First-principles data

formula, case, functional, remark, EA [eV]
HgGeS2, sheet, DFT-PBEsol, doubtful, 5.65